## Mg₄LaY [F-43m, cubic], -4.5% biaxial strain in the (110) plane
hybrid DFT (HSE06) results
computed band gap: 0.0 eV

## CaSnO3 [Pnma]
DFT (LDA) results
computed band gap: 2.6 eV
experimental value: optical gap = 4.44 eV (perovskite)

## NbIrSi [F-43m], on the lattice of NbIrGe
PBE0+SOC results
computed band gap: 1.8 eV

## RbNaCdS₂ [I-4m2, tetragonal]
hybrid DFT (HSE06) results
computed band gap: 2.6 eV

## V₃Mo₅ [P4/mmm, tetragonal], -0.5% biaxial strain in the (001) plane
DFT (r2SCAN) results
computed band gap: 0.0 eV

## Ca₂Pt₃Si [R-3m, rhombohedral]
HISS results
computed band gap: 0.0 eV

## TiTaInC [P6₃mc, hexagonal]
hybrid DFT (HSE06) results
computed band gap: 0.0 eV

## Ge3O4 [P21/c]
hybrid DFT (HSE06) results
computed band gap: 3.6 eV

## Cs₂CuAuBr₆ [I4/mmm, tetragonal]
PBE0 results
computed band gap: 2.0 eV

## CuScSi₂O₆ [R32, rhombohedral]
hybrid DFT (HSE06) results
computed band gap: 3.0 eV

## V₂SSeTe₂ [R3m, rhombohedral], on the lattice of Zr2SSeTe2
DFT (LDA) results
computed band gap: 0.0 eV

## Ga₃Al₂P₃Sb₂ [R3m, rhombohedral], on the lattice of Ga3Al2P3As2
HSEsol results
computed band gap: 0.6 eV